Calculated properties

## CuSbTe2 in R3m, #160
PBE+D3 results
calculated bandgap energy: 0.00 eV